Simulation summary

We ran HSE06 on a substitutional P impurity at the Si site in orthorhombic SiSe₂ and found that its zero phonon line (hole capture at charge 0) is 1.49 eV, its relaxation energy (hole capture at charge 0) is 0.46 eV, its mean phonon energy (hole capture at charge 0) is 29 meV, its lower bound on the Huang Rhys factor (hole capture at charge 0) is 15.6, its classical barrier to nonradiative capture (hole capture at charge 0) is 0.58 eV and its emission peak if radiative (hole capture at charge 0) is 1.03 eV.

We ran r2SCAN on Sr₃(AsO₄)₂(0001) surface [R3̄m] (Sr-terminated, with 3 O beneath) and found that its outer atoms move out from slab middle (Sr) is -0.18 Å.

We ran r2SCAN on Ca on Hf's site next to F on O's site in monoclinic HfO2 [P21/c] (remark: the host may rearrange around Ca_Hf–F_O(+1)) and found that its metastable transition level above valence band (+1/0) is 0.22 eV.

When one hafnium and one zirconium atom with their lattice sites swapped in Hf₇ZrO₁₆ [I4̄m2] (charge: 0) is calculated with r2SCAN, the energy to exchange two nearby atoms is 0.00 eV.

When the Li interstitial in Nb₂O₂(SO₄)₃ [Pna2₁] is calculated with r²SCAN with HSE06 band edges, the zero phonon line (hole capture at charge 0) is 3.87 eV, the relaxation energy (hole capture at charge 0) is 0.47 eV, the mean phonon energy (hole capture at charge 0) is 108 meV, the lower bound on the Huang Rhys factor (hole capture at charge 0) is 4.3, the classical barrier to nonradiative capture (hole capture at charge 0) is 6.24 eV and the emission peak if radiative (hole capture at charge 0) is 3.41 eV.

We ran r2SCAN on Mnᵢ diffusion in zinc-blende GaSb (2+ charge state, unpaired electrons: 5) and found that its migration barrier (in all three dimensions) is 0.41 eV.

We ran r²SCAN+rVV10 with HSE06 band edges on an In vacancy in InSiTe [R3̄m] and found that its emission width at 300 K (electron capture at charge 0) is 0.20 eV.

When a neutral Sb vacancy in La₆ZnSb₂ [P6̄2m] (Sb-rich conditions) is calculated with r²SCAN+rVV10, the unrelaxed formation energy is 4.36 eV and the change of net moment is -0.6 μB.

When Bi₆NbO₁₂(112̄0) surface [R3̄] (Bi-terminated, with O and O beneath) is calculated with r2SCAN, the outer atoms move out from slab middle (Bi) is -0.12 Å.

We ran RPA+ on HSE06's orbitals on Cuᵢ diffusion in zircon-type HfSiO₄ (2+ charge state, unpaired electrons: 1) (remark: this method missed its lab check) and found that its migration barrier (along [0 0 1]) is 0.32 eV.

We ran r²SCAN+U on K₃FeO₃(111̄) surface [C2/m] (K-terminated, with K₂O beneath) and found that its moment within spheres of topmost atoms (Fe) is 3.67 μB.

When KAsF₆(145̄0) surface [R3̄] (F-terminated, with F, F and KAs beneath, from the bulk band edges) is calculated with r2SCAN, the electron affinity is 3.69 eV.